compound	space group	case	functional	remark	result	measured
Ga$_{2}$NP	P4/mmm	ε$_{biax}$ = -2.4% in the (001) plane	rev-vdW-DF2	-	density of states within about 0.2 eV of the Fermi level 0.403 states/eV per atom; mean Fermi velocity 5.530 10⁵ m/s; energy relative to the unstrained cell 14.58 meV/atom; mean in-plane stress, positive in tension -7.362 GPa	-
InAl2P2Sb	Imm2	-	CAM-B3LYP	-	calculated smallest direct gap 3.586 eV	-
AlB2-type calcium disilicide	-	-	TM	-	density of states within about 0.2 eV of the Fermi level 0.494 states/eV per atom; mean Fermi velocity 6.932 10⁵ m/s	-
LaIn2Ge2	P-3m1	-	BEEF-vdW	-	calculated band gap 0.0 eV	-
ReRh$_{2}$	Cmcm	ε$_{biax}$ = -1% in the (010) plane	SevenNet-0 (machine-learned potential)	-	volume 14 Å³ per atom	-
BaCa3Ge8	R32	-4.5% uniaxial strain along [0001], other dimensions held	DFT-r2SCAN	-	lowest optical phonon at the zone centre (negative if imaginary) -49.00 cm⁻¹	-
caesium dichloroiodide (CsICl$_{2}$)	R-3m	-	MS0	-	calculated band gap 2.9 eV	-
Cd$_{3}$Se$_{2}$Te	Imm2	-	DFT-PBEsol	without LO-TO splitting	highest zone-center phonon frequency 186 cm⁻¹	-
CaWO4	I41/a	+0.75% shear strain between [001] and [110]	DFT-r2SCAN	without LO-TO splitting	highest zone-center phonon frequency 925 cm⁻¹	unstrained CaWO4 (scheelite, I41/a): highest zone-centre phonon = 912 cm⁻¹ (single crystal, Raman, Ag mode)
GaIn$_{4}$N$_{5}$	Imm2	-	DFT-PBEsol	-	shear modulus (Hill average) 59.80 GPa; Young's modulus (Hill average) 157.4 GPa; Poisson's ratio (Hill average) 0.316; Vickers hardness (empirical estimate) 9.030 GPa; longitudinal speed of sound in a polycrystal 5.716 km/s; transverse speed of sound in a polycrystal 2.962 km/s	-
Mg2Pd3Sn	P-3m1	-	PET-OMat-S (machine-learned potential)	-	formation energy -0.7 eV per atom	-
LaPd$_{4}$Zn	Cmmm	ε$_{biax}$ = -4.5% in the (100) plane	DFT-PBEsol	-	density of states within about 0.2 eV of the Fermi level 0.366 states/eV per atom; energy relative to the unstrained cell 52.95 meV/atom; mean in-plane stress, positive in tension -10.88 GPa	-
LuFClI	R3m	-	PBEsol+D3(BJ)	doubtful	hole mass (harmonic mean over directions) 0.560 m_e	-
Al$_{2}$PSb	P3m1	(0001) biaxial strain, ε$_{∥}$ = +3%, ε$_{⊥}$ = 0	mTASK	-	calculated smallest direct gap 1.678 eV	-
InN$_{4}$Sc$_{2}$Y	P4mm	-	MGGAC	-	hole mass (harmonic mean over directions) 0.431 m_e	-
diiron carbide (Fe$_{2}$C)	I4/mcm	-	OFR2	-	net magnetic moment 1.3 μB per atom	Fe2C (ε): saturation moment per atom = 1.15 μB
F$_{6}$LiSrZn	P312	ε$_{biax}$ = +0.75% in the (0001) plane	DFT-PBEsol	-	calculated band gap 0.0 eV	-
Au$_{2}$Ba$_{2}$Sn	Immm	ε$_{biax}$ = -3% in the (100) plane	MACE-MPA-0 (machine-learned potential)	without LO-TO splitting	highest zone-center phonon frequency 98 cm⁻¹	-
Bi$_{6}$CaIn$_{3}$Sr$_{2}$	C2/m	-	DFT-HSE06	-	calculated band gap 0.0 eV	-
Mg6Zn2N	P4/mmm	-	DFT-r2SCAN	-	density of states within about 0.2 eV of the Fermi level 0.270 states/eV per atom	-
CsBeSb	P-6m2	-	AM05	-	formation energy -0.1 eV per atom	-
Co3AlNi2	P3m1	-	HISS	-	calculated band gap 0.0 eV	-
silver tetraiodozincate (Ag$_{2}$ZnI$_{4}$)	P-42m	-	optB88-vdW	-	lowest optical phonon at the zone centre (negative if imaginary) 18.50 cm⁻¹	-
AlAs$_{4}$Ga$_{2}$In	Pmm2	-	PET-OMAD-S (machine-learned potential)	-	volume 24 Å³ per atom	-